crystal; method; remark; rate per path of hopping in the easiest direction (25 °C) [s⁻¹]; rate per path of hopping in the easiest direction (100 °C) [s⁻¹]; rate per path of hopping in the easiest direction (250 °C) [s⁻¹]; rate per path of hopping in the easiest direction (400 °C) [s⁻¹]
single Co adatom on Ru(0001) with Pb in a quarter of its top layer; transition-state theory on r2SCAN+rVV10 with PBEsol's prefactor; "not checked against measurements; the adatom is metastable, as it's lower once it enters or rearranges the surface; the slab's magnetism may be an artefact; the added element's arrangement is assumed"; 3.2; 970; 670000; 2.5e+07
a single W adatom on two layers of pseudomorphic Zn on Cu(111); transition-state theory on RPBE with r2SCAN+rVV10's prefactor; "not checked against measurements; the adatom is metastable, as it's lower once it enters or rearranges the surface; functionals disagree on its spin; the added element's arrangement is assumed"; 0.0023; 2.7; 8800; 770000
Co/Ru(2 ML)/Rh(111) (single adatom, pseudomorphic film); transition-state theory on PBEsol; "not checked against measurements; the added element's arrangement is assumed"; 1.1e+07; 1.4e+08; 2.5e+09; 1.3e+10
single Co adatom on Al(111) with Ta in a quarter of its top layer; transition-state theory on RPBE with r2SCAN+rVV10's prefactor; "not checked against measurements; the adatom is metastable, as it's lower once it enters or rearranges the surface; functionals disagree on its spin; the added element's arrangement is assumed"; 200; 20000; 3.7e+06; 6.8e+07